Simulation summary

r2SCAN+rVV10 gives the initially bare anatase TiO2(101) surface at an adsorbed HCl coverage of 2.6 nm⁻² (periodic surface cell, 1.16 nm² in area) a vacuum level offset between the modified and unmodified surfaces (modified minus unmodified), referenced to the bulk-like region of the slab of 0.59 eV. ωB97M-V/SMD//B3LYP-D4 gives Si-H bond cleavage in Si(GeH3)(OH)2-H (a cluster model of SiGe) by F⁻ in aqueous solution (associative pathway, 3 additional explicit waters, etchant concentration 1 mol/L) (remark: this method missed its lab check) a ΔG(separated reactants → reactant complex) at 25 °C of 17.4 kJ mol⁻¹, a G(TS1) − G(separated reactants) for Si–F formation at 25 °C of 33.5 kJ mol⁻¹, a ΔG for forming the first intermediate, an adduct, from the separate reactants at 25 °C of 22.2 kJ mol⁻¹, a ΔG of TS2 vs. separated reactants (Si–H cleavage, 25 °C) of 68.9 kJ mol⁻¹, a ΔG(IM2) relative to isolated reactants (bond cleaved, new group on central atom, T = 25 °C) of 55.3 kJ mol⁻¹ and a free energy of the third activated complex (H transfer) relative to the sum of the individual reactant free energies at 25 °C of 69.1 kJ mol⁻¹. r2SCAN-D4/SMD//B3LYP-D4 predicts that the reaction HCl + InCl2(PH2)(H2O) → PH3 + InCl3(H2O) in aqueous solution (in pure water, 1 M undissociated molecules, continuum solvation only) (remark: checked against only a few measurements) has a reaction free energy at 25 °C of -47.2 kJ mol⁻¹. r2SCAN with semicore states gives an O atom (bonded to 3 In and 1 Zn at 1.97 to 2.24 Å) in low-density amorphous InGaZnO4 (5.53 g/cm³) (sample 7, generated by quenching, no defect introduced) (remark: such values missed their lab check; a learned potential made the glass) an oxygen-17 quadrupolar coupling C_Q of -2.24 MHz.